DFT results

Within r2SCAN, Ag₂MgSiSSe₃ (#8) is found to have a hole mass (harmonic mean over directions) of 0.826 m_e.
Within BLYP, SnHf₂Ba₃O₉ (#164) is found to have a hole mass (harmonic mean over directions) of 1.205 m_e.
InYCO (#186) was studied in PBEsol, where its hole mass (harmonic mean over directions) equals 0.505 m_e, its shear modulus (Hill average) equals 70.98 GPa, its Young's modulus (Hill average) equals 181.3 GPa, its elastic constant C11 equals 258.7 GPa and its elastic constant C12 equals 75.07 GPa.
Within PBEsol, Na₂SiSO₆ (#146) (remark: doubtful) is found to have a hole mass (harmonic mean over directions) of 7.387 m_e.
CaGaTaO5 (C2/c) was studied in r²SCAN+D3(BJ), where its hole mass (harmonic mean over directions) equals 2.369 m_e.
Within PBEsol, NaCs₃S (#221) (remark: doubtful: the gap is so narrow that the bands may be inverted) is found to have a hole mass (harmonic mean over directions) of 0.893 m_e.
InTl₂CsCl₆ (#146) was studied in PBEsol, where its hole mass (harmonic mean over directions) equals 2.005 m_e, its shear modulus (Hill average) equals 3.51 GPa, its Young's modulus (Hill average) equals 9.82 GPa, its elastic constant C11 equals 24.83 GPa and its elastic constant C12 equals 20.07 GPa.
RbLiHfF6 (P312) was studied in HSE06 (remark: doubtful), where its hole mass (harmonic mean over directions) equals 6.058 m_e.